Relaxed structures from a DFT study of Mo on Al's site in ScAl7N8 (Cm)

They can include metastable forms and reference structures, such as a clean host or a free molecule. Learned potentials proposed many of the starting structures, and made any amorphous part.

A periodic cell (Al27MoN32Sc4, charge -1, net moment 4 μB), relaxed in HSE06:
64
Lattice="-5.0116 6.3218 5.4805 5.0116 6.3218 -5.4805 -5.0257 6.3218 -5.484" pbc="T T T"
Al 0.001 11.06 -8.2
N -0.656 9.498 -7.438
Al -2.525 9.476 -7.329
Al -2.455 12.642 -7.293
N -0.545 12.642 -7.288
Al -2.525 15.808 -7.329
N 2.059 6.32 -5.477
Al -4.996 9.445 -5.457
Sc -0.007 9.408 -5.497
N -3.05 9.473 -5.472
N 2.066 9.459 -5.475
N -2.969 12.642 -5.473
Al -4.996 15.839 -5.457
N -3.05 15.811 -5.472
Sc -5.037 12.642 -5.404
Al -2.454 11.067 -4.553
Al -2.454 14.217 -4.553
N -5.575 7.939 -4.5
Al -2.479 7.926 -4.487
Al 2.557 7.889 -4.54
N -5.609 10.912 -4.532
N -0.577 11.135 -4.528
N -5.609 14.372 -4.532
N -5.575 17.345 -4.5
N -0.654 7.94 -4.312
Al -4.984 11.004 -2.769
Al 0.006 11.067 -2.762
Al -4.984 14.28 -2.769
N -3.109 4.733 -2.686
N 1.946 4.758 -2.712
Al -5.011 7.903 -2.72
N -3.109 7.908 -2.686
N 1.946 7.882 -2.712
N -3.063 11.038 -2.746
N -3.063 14.246 -2.746
Al 0.039 4.748 -2.648
Al 0.039 7.892 -2.648
N -5.62 12.642 -2.185
N -5.667 9.464 -1.958
Al -7.472 12.642 -1.937
N -0.606 12.642 -1.946
N -0.527 3.128 -1.789
Al -2.437 3.151 -1.813
Al -2.503 6.32 -1.813
N -0.614 6.32 -1.85
Al -2.437 9.489 -1.813
N -0.526 9.512 -1.789
Al -2.507 12.642 -1.843
Mo -5.149 12.642 -0.11
Al -4.981 6.32 0.031
N -3.024 6.32 0.038
N -2.945 9.504 0.005
Sc -5.019 9.555 -0.016
Sc -9.948 12.642 -0.038
N -7.81 12.642 -0.031
Al -2.463 4.699 0.936
Al -2.463 7.942 0.936
Al -2.454 11.073 0.94
N -5.588 7.827 0.953
Al -7.49 11.037 0.994
N -5.666 11.023 1.169
N -3.106 4.734 2.735
Al -5.005 7.895 2.718
N -3.106 7.906 2.735

A periodic cell (Al27MoN32Sc4, charge -2, net moment 3 μB), relaxed in HSE06:
64
Lattice="-5.0116 6.3218 5.4805 5.0116 6.3218 -5.4805 -5.0257 6.3218 -5.484" pbc="T T T"
Al 0.011 11.048 -8.166
N -0.669 9.502 -7.409
Al -2.534 9.478 -7.314
Al -2.458 12.642 -7.299
N -0.552 12.642 -7.288
Al -2.534 15.806 -7.314
N 2.342 6.32 -5.453
Sc 0.014 9.297 -5.488
N -3.054 9.473 -5.466
N 2.1 9.482 -5.461
N -2.933 12.642 -5.469
N -3.053 15.811 -5.466
Al -4.985 9.475 -5.434
Sc -5 12.642 -5.386
Al -4.985 15.81 -5.434
Al -2.423 11.047 -4.56
Al -2.423 14.237 -4.56
Al -2.532 7.868 -4.494
Al 2.6 7.938 -4.515
N -5.552 8.003 -4.451
N -5.595 10.945 -4.485
N -0.55 11.101 -4.546
N -5.595 14.34 -4.485
N -5.552 17.282 -4.451
N -0.714 7.844 -4.325
N -3.046 11.031 -2.758
Al 0.019 11.056 -2.776
N -3.046 14.254 -2.758
N -3.111 4.735 -2.656
Al 0 4.766 -2.669
N 1.923 4.757 -2.715
Al -5 7.915 -2.685
N -3.111 7.906 -2.656
Al 0 7.875 -2.669
N 1.923 7.884 -2.715
Al -4.982 11.019 -2.698
Al -4.982 14.265 -2.698
N -5.67 12.642 -2.076
N -0.59 12.642 -2.013
N -5.681 9.461 -1.928
Al -7.538 12.642 -1.851
Al -2.483 12.642 -1.875
N -0.52 3.138 -1.783
Al -2.43 3.157 -1.806
Al -2.503 6.32 -1.791
N -0.615 6.32 -1.815
Al -2.43 9.484 -1.806
N -0.52 9.503 -1.783
Mo -4.812 12.642 -0.192
Al -4.985 6.321 0.039
N -2.912 9.481 0.019
Sc -4.998 9.665 -0.008
N -8.045 12.642 -0.012
Sc -0.133 12.642 -0.022
N -3.027 6.321 0.054
N -5.562 7.862 0.934
Al -2.453 4.717 0.956
Al -2.453 7.924 0.957
Al -2.412 11.024 0.965
Al -7.543 11.095 0.986
N -5.726 11.119 1.156
N -3.101 4.731 2.748
Al -4.993 7.907 2.704
N -3.101 7.909 2.748

A periodic cell (Al27MoN32Sc4, charge -3, net moment 2 μB), relaxed in HSE06:
64
Lattice="-5.0116 6.3218 5.4805 5.0116 6.3218 -5.4805 -5.0257 6.3218 -5.484" pbc="T T T"
Al -0.008 11.029 -8.157
N -0.661 9.473 -7.377
Al -2.531 9.475 -7.31
Al -2.46 12.642 -7.314
N -0.56 12.643 -7.29
Al -2.532 15.807 -7.312
Sc 0.057 9.243 -5.467
N -3.081 9.48 -5.474
N 2.142 9.534 -5.482
N -2.912 12.643 -5.473
N -3.085 15.803 -5.477
Al -5.009 9.487 -5.425
Sc -4.976 12.642 -5.402
Al -5.014 15.799 -5.427
Al 2.554 7.941 -4.572
Al -2.413 11.032 -4.572
N -0.54 11.082 -4.558
Al -2.413 14.254 -4.572
Al -2.587 7.852 -4.51
N -5.583 10.977 -4.465
N -5.585 14.308 -4.468
N -5.569 8.034 -4.43
N -5.574 17.251 -4.43
N -0.786 7.829 -4.326
N -3.041 11.029 -2.771
Al 0.039 11.055 -2.787
N -3.042 14.258 -2.77
N -3.135 4.736 -2.655
Al -0.016 4.766 -2.691
N 1.915 4.755 -2.716
Al -5.017 7.934 -2.676
N -3.132 7.904 -2.655
Al -0.019 7.873 -2.69
N 1.912 7.883 -2.724
Al -4.98 11.057 -2.668
Al -4.98 14.231 -2.675
N -0.564 12.642 -2.061
N -5.652 12.646 -1.974
N -5.674 9.488 -1.898
Al -2.448 12.643 -1.917
N -0.517 3.141 -1.792
Al -2.426 3.168 -1.821
Al -2.518 6.32 -1.798
N -0.624 6.32 -1.819
Al -2.427 9.474 -1.821
N -0.518 9.5 -1.795
Al -7.517 12.642 -1.803
Al -4.992 6.321 0.039
N -2.868 9.43 -0.002
Sc -4.954 9.725 0.012
N -8.131 12.642 -0.01
Mo -4.631 12.635 -0.024
N -2.48 12.646 -0.043
Sc -0.242 12.643 -0.019
N -3.035 6.32 0.051
N -5.551 7.881 0.923
Al -2.466 11.026 0.911
Al -2.44 4.739 0.959
Al -2.442 7.903 0.958
Al -7.603 11.107 0.97
N -5.804 11.127 1.159
N -3.084 4.734 2.75
Al -4.973 7.909 2.694
N -3.084 7.906 2.75

A periodic cell (Al27MoN32Sc4, charge -3, net moment 4 μB), relaxed in HSE06:
64
Lattice="-5.0116 6.3218 5.4805 5.0116 6.3218 -5.4805 -5.0257 6.3218 -5.484" pbc="T T T"
Al -0.003 11.028 -8.156
N -0.664 9.471 -7.389
Al -2.533 9.471 -7.305
Al -2.458 12.642 -7.312
N -0.558 12.642 -7.289
Al -2.534 15.813 -7.304
Sc 0.044 9.279 -5.476
N -3.083 9.487 -5.473
N 2.135 9.517 -5.467
N -2.923 12.643 -5.475
N -3.085 15.797 -5.473
Al -5.004 9.491 -5.437
Sc -4.988 12.642 -5.412
Al -5.006 15.794 -5.437
Al -2.423 11.039 -4.566
N -0.548 11.098 -4.555
Al -2.423 14.246 -4.566
Al -2.588 7.864 -4.512
Al 2.585 7.943 -4.534
N -5.585 10.972 -4.476
N -5.584 14.312 -4.476
N -5.552 8.036 -4.433
N -5.555 17.25 -4.434
N -0.792 7.877 -4.34
N -3.043 11.027 -2.762
Al 0.029 11.052 -2.782
N -3.043 14.257 -2.762
N -3.134 4.735 -2.654
N 1.933 4.746 -2.709
Al -0.001 4.786 -2.722
Al -5.013 7.934 -2.674
N -3.132 7.905 -2.654
Al 0 7.854 -2.72
N 1.934 7.895 -2.71
Al -4.987 11.061 -2.68
Al -4.987 14.223 -2.681
N -5.692 12.642 -2.019
N -0.571 12.642 -2.048
N -5.675 9.491 -1.908
Al -2.457 12.643 -1.902
N -0.517 3.148 -1.796
Al -2.423 3.17 -1.815
Al -2.518 6.32 -1.801
N -0.628 6.32 -1.835
Al -2.423 9.47 -1.815
N -0.517 9.493 -1.797
Al -7.529 12.642 -1.809
Al -4.982 6.321 0.037
N -2.874 9.444 0.013
Sc -4.965 9.686 0.004
N -8.126 12.643 -0.003
Mo -4.627 12.64 -0.027
N -2.487 12.645 -0.012
Sc -0.223 12.643 -0.015
N -3.025 6.32 0.053
N -5.56 7.866 0.926
Al -2.432 11.023 0.945
Al -2.44 4.734 0.967
Al -2.44 7.906 0.967
Al -7.602 11.098 0.968
N -5.807 11.086 1.14
Al -4.983 7.911 2.698
N -3.097 4.73 2.752
N -3.096 7.91 2.752

A periodic cell (Al27MoN32Sc4, charge -2, net moment 1 μB), relaxed in HSE06:
64
Lattice="-5.0116 6.3218 5.4805 5.0116 6.3218 -5.4805 -5.0257 6.3218 -5.484" pbc="T T T"
Al 0.012 11.074 -8.194
N -0.65 9.527 -7.449
Al -2.51 9.476 -7.331
Al -2.445 12.641 -7.288
N -0.541 12.642 -7.285
Sc -0.016 9.27 -5.506
Al -4.983 9.431 -5.451
N 2.067 9.444 -5.478
N -3.034 9.46 -5.472
N -2.946 12.641 -5.464
N -3.034 15.822 -5.473
Al -4.983 15.849 -5.448
Sc -5.017 12.639 -5.341
Al 2.555 7.87 -4.55
Al -2.421 11.051 -4.566
N -0.55 11.097 -4.557
Al -2.421 14.23 -4.566
N -5.567 7.937 -4.49
Al -2.462 7.891 -4.489
N -5.61 10.89 -4.524
N -5.609 14.388 -4.521
N -5.566 17.345 -4.49
N -0.665 7.864 -4.242
Al -4.967 10.968 -2.766
N -3.045 11.027 -2.766
Al 0.009 11.051 -2.786
Al -4.97 14.312 -2.76
N -3.046 14.254 -2.766
N -3.103 4.741 -2.676
N 1.953 4.762 -2.705
Al -4.999 7.889 -2.713
N -3.103 7.898 -2.676
N 1.955 7.877 -2.704
Al 0.046 4.763 -2.621
Al 0.048 7.874 -2.615
N -5.642 12.635 -2.246
N -5.661 9.437 -1.965
Al -7.503 12.644 -1.952
N -0.6 12.641 -1.992
Al -7.522 9.485 -1.851
N -0.52 3.124 -1.78
Al -2.432 3.154 -1.813
Al -2.482 6.319 -1.799
N -0.593 6.317 -1.775
Al -2.43 9.484 -1.812
N -0.518 9.514 -1.778
Al -2.509 12.641 -1.845
Mo -5.28 12.654 -0.287
N -7.856 12.64 -0.055
Al -4.974 6.318 0.031
N -3.017 6.32 0.047
N -2.944 9.516 0.002
Sc -5.024 9.684 -0.021
N -2.901 12.641 -0.015
Al -2.469 4.682 0.928
N -5.561 7.862 0.923
Al -2.468 7.956 0.929
Al -2.456 11.091 0.931
Al -7.475 11.069 0.993
N -5.677 11.093 1.229
N -3.107 4.723 2.724
Al -5.003 7.908 2.695
N -3.108 7.918 2.724
Sc -4.968 6.319 5.426

A periodic cell (Al27MoN32Sc4, charge +3), relaxed in DD-RSH-CAM:
64
Lattice="-5.0116 6.3218 5.4805 5.0116 6.3218 -5.4805 -5.0257 6.3218 -5.484" pbc="T T T"
Al 0.017 11.062 -8.212
N -0.63 9.495 -7.406
Al -2.518 9.469 -7.32
Al -2.434 12.642 -7.298
N -0.528 12.642 -7.301
N -2.888 6.321 -5.482
Mo -0.004 6.318 -5.469
N 1.856 6.32 -5.462
Al -4.999 9.48 -5.463
N -3.029 9.476 -5.464
Sc -0.008 9.539 -5.494
N 2.045 9.484 -5.484
N -2.977 12.642 -5.491
Al -4.999 15.805 -5.463
N -3.029 15.808 -5.464
Al -2.472 11.087 -4.554
Al -2.472 14.197 -4.554
N -0.57 7.764 -4.504
Al -2.562 7.908 -4.527
N -5.6 7.971 -4.509
Al 2.581 8.004 -4.488
N -5.611 10.966 -4.503
N -0.591 11.157 -4.49
N -5.611 14.319 -4.504
N -5.6 17.314 -4.509
Al -4.965 10.956 -2.786
Al -4.965 14.329 -2.787
N -3.077 4.724 -2.731
N 1.94 4.746 -2.723
Al -4.994 7.9 -2.732
N -3.077 7.916 -2.731
N 1.939 7.894 -2.723
N -3.085 11.045 -2.733
Al 0.023 11.083 -2.735
N -3.085 14.239 -2.733
Al 0.06 4.751 -2.644
Al 0.06 7.889 -2.645
N -0.625 6.32 -1.951
N -5.642 9.467 -1.926
Al -7.532 12.642 -1.858
Al -2.491 12.642 -1.944
N -0.635 12.642 -1.909
Al -2.438 3.161 -1.827
N -0.525 3.158 -1.83
Al -2.519 6.32 -1.842
Al -7.529 9.493 -1.839
Al -2.438 9.479 -1.828
N -0.524 9.483 -1.83
N -5.544 12.642 -1.801
Al -4.981 6.32 0.03
N -3.027 6.32 0.009
Sc -0.014 6.32 0.004
Sc -5.019 9.424 -0.014
N -2.966 9.478 -0.004
Sc -9.99 12.642 -0.011
Al -2.468 4.738 0.94
Al -2.468 7.902 0.94
N -5.602 7.806 0.991
Al -2.431 10.959 0.992
Al -7.574 11.054 0.953
N -5.582 11.196 0.978
Al -4.988 7.879 2.745
N -3.073 4.756 2.757
N -3.073 7.884 2.757

A periodic cell (Al27MoN32Sc4, charge +2, net moment 1 μB), relaxed in DD-RSH-CAM:
64
Lattice="-5.0116 6.3218 5.4805 5.0116 6.3218 -5.4805 -5.0257 6.3218 -5.484" pbc="T T T"
Al 0.01 11.058 -8.212
N -0.629 9.488 -7.402
Al -2.517 9.476 -7.324
Al -2.439 12.642 -7.3
N -0.531 12.642 -7.297
N 1.893 6.32 -5.469
Al -5.001 9.472 -5.462
N -3.038 9.48 -5.467
Sc -0.007 9.52 -5.481
N 2.047 9.479 -5.482
N -2.974 12.642 -5.487
Al -5.001 15.812 -5.461
N -3.037 15.804 -5.467
Al -2.528 7.922 -4.517
Al 2.562 7.945 -4.526
N -5.598 7.961 -4.511
N -5.611 10.958 -4.509
Al -2.471 11.087 -4.55
N -0.589 11.156 -4.491
Al -2.471 14.197 -4.55
N -5.611 14.326 -4.509
N -5.598 17.324 -4.51
N -0.604 7.804 -4.449
Al -4.966 10.97 -2.787
Al -4.966 14.314 -2.787
N -3.088 4.725 -2.724
Al 0.06 4.75 -2.659
N 1.947 4.75 -2.726
Al -5.002 7.904 -2.732
N -3.088 7.915 -2.724
Al 0.06 7.891 -2.659
N 1.947 7.89 -2.726
N -3.078 11.046 -2.733
Al 0.019 11.084 -2.733
N -3.078 14.238 -2.733
N -0.622 6.32 -1.935
N -5.64 9.475 -1.922
Al -7.505 12.642 -1.882
N -5.536 12.642 -1.888
Al -2.502 12.642 -1.887
N -0.628 12.642 -1.903
Al -2.441 3.159 -1.824
N -0.526 3.154 -1.823
Al -2.516 6.32 -1.841
Al -7.529 9.486 -1.844
Al -2.44 9.481 -1.824
N -0.526 9.486 -1.823
Al -4.981 6.32 0.03
N -3.026 6.32 0.014
Sc -0.013 6.32 0.007
Sc -5.018 9.443 0
N -2.965 9.484 -0.002
Sc -9.955 12.642 -0.011
N -7.844 12.642 -0.013
Mo -5.102 12.642 -0.015
Al -2.467 4.726 0.937
Al -2.467 7.914 0.937
N -5.6 7.807 0.989
Al -7.54 11.041 0.963
Al -2.45 11.017 0.955
N -5.615 11.158 1.031
Al -4.993 7.879 2.748
N -3.077 4.752 2.753
N -3.077 7.888 2.753

A periodic cell (Al27MoN32Sc4, charge +1, net moment 2 μB), relaxed in DD-RSH-CAM:
64
Lattice="-5.0116 6.3218 5.4805 5.0116 6.3218 -5.4805 -5.0257 6.3218 -5.484" pbc="T T T"
Al 0.004 11.052 -8.215
N -0.633 9.477 -7.413
Al -2.519 9.476 -7.326
Al -2.445 12.642 -7.301
N -0.533 12.642 -7.295
Mo -0.235 6.319 -5.467
N 1.928 6.32 -5.466
Al -5.008 9.468 -5.46
N -3.052 9.488 -5.469
Sc 0.015 9.532 -5.491
N 2.066 9.473 -5.478
N -2.977 12.642 -5.486
Al -5.008 15.816 -5.46
N -3.052 15.796 -5.469
Al 2.551 7.898 -4.542
N -5.589 7.951 -4.512
Al -2.505 7.951 -4.501
N -5.608 10.956 -4.518
Al -2.473 11.089 -4.544
N -0.591 11.162 -4.493
Al -2.473 14.196 -4.544
N -5.608 14.328 -4.518
N -5.589 17.333 -4.512
N -0.615 7.908 -4.427
Al -4.968 11.003 -2.784
Al -4.968 14.282 -2.784
N -3.097 4.723 -2.712
Al 0.058 4.739 -2.675
N 1.951 4.751 -2.722
Al -5.008 7.91 -2.735
N -3.097 7.918 -2.712
Al 0.058 7.901 -2.676
N 1.951 7.889 -2.722
N -3.072 11.047 -2.731
Al 0.012 11.085 -2.733
N -3.072 14.238 -2.731
N -5.565 12.642 -1.969
N -0.621 6.32 -1.941
N -5.644 9.485 -1.933
Al -7.474 12.642 -1.911
N -0.619 12.642 -1.895
N -0.527 3.148 -1.816
Al -2.437 3.153 -1.82
Al -2.514 6.32 -1.841
Al -7.53 9.486 -1.846
Al -2.437 9.487 -1.82
N -0.526 9.492 -1.816
Al -2.517 12.642 -1.831
Al -4.982 6.32 0.032
N -3.025 6.32 0.017
Sc -0.015 6.32 0.002
Sc -4.997 9.431 -0.011
N -2.945 9.49 0.002
Sc -9.92 12.642 -0.012
N -7.773 12.642 -0.005
Al -2.459 4.718 0.939
Al -2.459 7.923 0.939
Al -2.461 11.064 0.938
N -5.603 7.801 0.987
Al -7.516 11.011 0.98
N -5.626 11.054 1.054
N -3.089 4.747 2.748
Al -4.999 7.877 2.748
N -3.089 7.893 2.748

A periodic cell (Al27MoN32Sc4, net moment 3 μB), relaxed in DD-RSH-CAM:
64
Lattice="-5.0116 6.3218 5.4805 5.0116 6.3218 -5.4805 -5.0257 6.3218 -5.484" pbc="T T T"
Al 0 11.054 -8.201
N -0.638 9.478 -7.415
Al -2.519 9.476 -7.327
Al -2.449 12.642 -7.294
N -0.541 12.642 -7.287
Al -4.999 9.448 -5.459
N -3.044 9.475 -5.467
Sc -0.008 9.453 -5.471
N 2.055 9.458 -5.477
N -2.971 12.642 -5.475
Al -4.999 15.836 -5.459
N -3.044 15.809 -5.467
Sc -5.038 12.642 -5.432
Al -2.461 11.077 -4.551
Al -2.46 14.208 -4.551
N -5.584 7.942 -4.501
Al -2.479 7.93 -4.483
Al 2.55 7.885 -4.543
N -5.614 10.922 -4.534
N -0.582 11.145 -4.511
N -5.614 14.362 -4.534
N -5.584 17.342 -4.501
N -0.636 7.896 -4.342
Al -4.972 10.994 -2.801
Al -4.972 14.29 -2.801
N -3.108 4.73 -2.694
Al 0.045 4.753 -2.656
N 1.95 4.755 -2.713
Al -5.012 7.908 -2.72
N -3.108 7.91 -2.694
Al 0.045 7.887 -2.656
N 1.95 7.885 -2.713
N -3.066 11.041 -2.742
Al 0.012 11.074 -2.747
N -3.066 14.243 -2.742
N -5.586 12.642 -2.118
N -0.619 6.32 -1.872
N -5.65 9.484 -1.935
Al -7.477 12.642 -1.944
N -0.605 12.642 -1.923
N -0.527 3.136 -1.799
Al -2.439 3.153 -1.814
Al -2.508 6.32 -1.82
Al -7.531 9.486 -1.846
Al -2.439 9.487 -1.815
N -0.527 9.505 -1.799
Al -2.502 12.642 -1.845
Mo -5.215 12.641 -0.112
Al -4.981 6.32 0.033
N -3.026 6.32 0.032
Sc -5.019 9.51 0.009
N -2.957 9.505 0.004
Sc -9.929 12.642 -0.023
N -7.781 12.642 -0.034
N -3.019 12.642 -0.012
Al -2.465 4.701 0.932
Al -2.465 7.94 0.932
Al -2.462 11.077 0.938
N -5.593 7.818 0.97
Al -7.491 11.032 0.997
N -5.648 11.066 1.139
N -3.097 4.736 2.735
Al -5 7.888 2.734
N -3.097 7.904 2.735

A periodic cell (Al27MoN32Sc4, charge -1, net moment 4 μB), relaxed in DD-RSH-CAM:
64
Lattice="-5.0116 6.3218 5.4805 5.0116 6.3218 -5.4805 -5.0257 6.3218 -5.484" pbc="T T T"
Al 0 11.056 -8.2
N -0.655 9.494 -7.436
Al -2.525 9.476 -7.33
Al -2.456 12.642 -7.294
N -0.547 12.642 -7.289
Al -2.525 15.808 -7.33
N 2.076 6.32 -5.478
Al -4.997 9.447 -5.455
Sc -0.008 9.417 -5.493
N -3.05 9.476 -5.472
N 2.066 9.459 -5.474
N -2.969 12.642 -5.473
Al -4.997 15.837 -5.455
N -3.05 15.808 -5.472
Sc -5.037 12.642 -5.411
Al -2.454 11.07 -4.552
Al -2.454 14.214 -4.552
N -5.573 7.944 -4.497
Al -2.478 7.929 -4.485
Al 2.562 7.891 -4.541
N -5.609 10.914 -4.534
N -0.578 11.139 -4.525
N -5.609 14.37 -4.534
N -5.573 17.34 -4.497
N -0.66 7.957 -4.311
Al -4.988 11.007 -2.774
Al 0.008 11.069 -2.761
Al -4.988 14.277 -2.774
N -3.111 4.732 -2.685
Al 0.035 4.746 -2.654
N 1.944 4.757 -2.712
Al -5.011 7.906 -2.719
N -3.111 7.909 -2.685
Al 0.035 7.895 -2.654
N 1.944 7.883 -2.712
N -3.065 11.039 -2.745
N -3.065 14.245 -2.745
N -5.621 12.642 -2.188
N -5.667 9.468 -1.955
N -0.616 6.32 -1.858
Al -7.47 12.642 -1.938
N -0.602 12.642 -1.946
N -0.527 3.126 -1.787
Al -2.436 3.15 -1.813
Al -2.504 6.32 -1.815
Al -2.436 9.49 -1.813
N -0.527 9.515 -1.787
Al -2.501 12.642 -1.845
Mo -5.14 12.642 -0.105
Al -4.983 6.32 0.032
N -3.024 6.32 0.037
Sc -5.019 9.545 -0.012
N -2.946 9.503 0.006
Sc -9.953 12.642 -0.033
N -7.812 12.642 -0.028
Al -2.46 4.698 0.936
Al -2.46 7.942 0.936
Al -2.45 11.071 0.94
N -5.59 7.823 0.956
Al -7.489 11.033 0.995
N -5.671 11.005 1.17
N -3.106 4.734 2.734
Al -5.003 7.893 2.719
N -3.105 7.906 2.734

A periodic cell (Al27MoN32Sc4, charge -2, net moment 3 μB), relaxed in DD-RSH-CAM:
64
Lattice="-5.0116 6.3218 5.4805 5.0116 6.3218 -5.4805 -5.0257 6.3218 -5.484" pbc="T T T"
Al 0.01 11.047 -8.168
N -0.67 9.502 -7.41
Al -2.534 9.479 -7.315
Al -2.458 12.642 -7.298
N -0.553 12.642 -7.288
Al -2.534 15.805 -7.314
N 2.345 6.32 -5.457
Sc 0.011 9.305 -5.487
N -3.054 9.476 -5.466
N 2.097 9.48 -5.46
N -2.935 12.642 -5.469
N -3.054 15.809 -5.466
Al -4.986 9.473 -5.431
Sc -5.002 12.642 -5.39
Al -4.986 15.812 -5.431
Al -2.424 11.049 -4.558
Al -2.424 14.235 -4.558
Al -2.527 7.872 -4.491
Al 2.602 7.936 -4.517
N -5.553 8.003 -4.451
N -5.596 10.943 -4.489
N -0.552 11.104 -4.544
N -5.596 14.342 -4.489
N -5.553 17.282 -4.451
N -0.716 7.866 -4.316
N -3.048 11.033 -2.756
Al 0.021 11.058 -2.775
N -3.048 14.252 -2.756
N -3.114 4.734 -2.655
Al -0.001 4.764 -2.668
N 1.923 4.758 -2.715
Al -5.002 7.916 -2.687
N -3.114 7.907 -2.655
Al -0.001 7.877 -2.668
N 1.923 7.883 -2.715
Al -4.986 11.019 -2.704
Al -4.986 14.266 -2.704
N -5.666 12.642 -2.088
N -0.586 12.642 -2.012
N -5.681 9.461 -1.929
Al -7.53 12.642 -1.855
Al -2.474 12.642 -1.877
N -0.521 3.134 -1.78
Al -2.429 3.156 -1.805
Al -2.505 6.32 -1.791
N -0.618 6.32 -1.819
Al -2.429 9.485 -1.805
N -0.521 9.507 -1.78
Mo -4.819 12.642 -0.197
Al -4.986 6.321 0.04
N -2.915 9.483 0.02
Sc -5.001 9.658 -0.006
N -8.034 12.642 -0.01
Sc -0.126 12.642 -0.02
N -3.027 6.321 0.055
N -5.564 7.859 0.937
Al -2.451 4.714 0.956
Al -2.451 7.927 0.956
Al -2.409 11.027 0.964
Al -7.538 11.091 0.989
N -5.727 11.097 1.165
N -3.1 4.73 2.747
Al -4.99 7.905 2.705
N -3.1 7.91 2.747

A periodic cell (Al27MoN32Sc4, charge -3, net moment 2 μB), relaxed in DD-RSH-CAM:
64
Lattice="-5.0116 6.3218 5.4805 5.0116 6.3218 -5.4805 -5.0257 6.3218 -5.484" pbc="T T T"
Al -0.009 11.028 -8.161
N -0.661 9.473 -7.381
Al -2.53 9.475 -7.31
Al -2.459 12.642 -7.312
N -0.561 12.643 -7.291
Al -2.533 15.806 -7.314
Sc 0.05 9.257 -5.467
N -3.077 9.482 -5.473
N 2.135 9.531 -5.479
N -2.917 12.644 -5.473
N -3.085 15.799 -5.478
Al -5.005 9.485 -5.423
Sc -4.981 12.641 -5.405
Al -5.013 15.801 -5.426
Al 2.563 7.941 -4.57
Al -2.415 11.036 -4.569
N -0.543 11.087 -4.555
Al -2.415 14.251 -4.569
Al -2.578 7.854 -4.507
N -5.584 10.973 -4.469
N -5.587 14.311 -4.475
N -5.566 8.034 -4.432
N -5.574 17.252 -4.433
N -0.783 7.851 -4.323
N -3.042 11.031 -2.768
Al 0.038 11.057 -2.785
N -3.044 14.256 -2.767
N -3.139 4.736 -2.653
Al -0.015 4.765 -2.694
N 1.918 4.754 -2.712
Al -5.016 7.934 -2.68
N -3.133 7.905 -2.653
Al -0.02 7.874 -2.692
N 1.912 7.882 -2.725
Al -4.985 11.058 -2.672
Al -4.986 14.231 -2.684
N -0.563 12.642 -2.058
N -5.655 12.648 -1.995
N -5.676 9.486 -1.903
Al -2.444 12.644 -1.913
N -0.519 3.139 -1.788
Al -2.426 3.168 -1.818
Al -2.519 6.319 -1.798
N -0.627 6.319 -1.825
Al -2.428 9.476 -1.818
N -0.52 9.502 -1.793
Al -7.511 12.642 -1.807
Al -4.993 6.322 0.039
N -2.875 9.434 0.002
Sc -4.961 9.713 0.01
N -8.121 12.641 -0.008
Mo -4.624 12.633 -0.021
N -2.471 12.649 -0.041
Sc -0.233 12.643 -0.019
N -3.036 6.32 0.052
N -5.555 7.877 0.926
Al -2.463 11.031 0.914
Al -2.438 4.736 0.96
Al -2.441 7.906 0.959
Al -7.598 11.103 0.973
N -5.807 11.099 1.166
N -3.086 4.732 2.749
Al -4.973 7.907 2.696
N -3.086 7.908 2.749

A periodic cell (Al27MoN32Sc4, charge -3, net moment 4 μB), relaxed in DD-RSH-CAM:
64
Lattice="-5.0116 6.3218 5.4805 5.0116 6.3218 -5.4805 -5.0257 6.3218 -5.484" pbc="T T T"
Al -0.003 11.028 -8.158
N -0.666 9.472 -7.392
Al -2.535 9.473 -7.308
Al -2.458 12.642 -7.311
N -0.559 12.642 -7.289
Al -2.535 15.81 -7.307
N -3.106 6.321 -5.481
Sc 0.041 9.287 -5.477
N -3.08 9.487 -5.474
N 2.13 9.515 -5.464
N -2.925 12.643 -5.476
N -3.084 15.796 -5.475
Al -4.999 9.488 -5.433
Sc -4.99 12.642 -5.411
Al -5.004 15.797 -5.433
Al -2.423 11.041 -4.565
N -0.55 11.102 -4.554
Al -2.423 14.245 -4.565
Al -2.577 7.865 -4.508
Al 2.593 7.943 -4.534
N -5.586 10.967 -4.48
N -5.586 14.316 -4.481
N -5.551 8.036 -4.432
N -5.555 17.251 -4.434
N -0.787 7.898 -4.328
N -3.044 11.028 -2.763
Al 0.028 11.054 -2.782
N -3.044 14.256 -2.762
N -3.135 4.734 -2.652
N 1.93 4.747 -2.712
Al -0.005 4.781 -2.716
Al -5.011 7.935 -2.676
N -3.133 7.905 -2.652
Al -0.004 7.86 -2.713
N 1.931 7.892 -2.714
Al -4.99 11.059 -2.686
Al -4.99 14.224 -2.687
N -5.697 12.642 -2.044
N -0.571 12.642 -2.046
N -5.677 9.489 -1.91
Al -2.455 12.643 -1.898
N -0.518 3.142 -1.789
Al -2.423 3.168 -1.813
Al -2.518 6.32 -1.801
N -0.629 6.32 -1.836
Al -2.422 9.472 -1.814
N -0.518 9.498 -1.79
Al -7.526 12.641 -1.813
Al -4.982 6.322 0.037
N -2.877 9.446 0.014
Sc -4.967 9.68 0.004
Mo -4.634 12.637 -0.045
N -2.485 12.648 -0.009
Sc -0.217 12.643 -0.014
N -3.023 6.32 0.054
N -5.562 7.862 0.927
Al -2.428 11.025 0.943
Al -2.44 4.731 0.968
Al -2.439 7.91 0.967
Al -7.593 11.095 0.971
N -5.805 11.065 1.152
Al -4.984 7.908 2.698
N -3.099 4.728 2.751
N -3.099 7.911 2.751
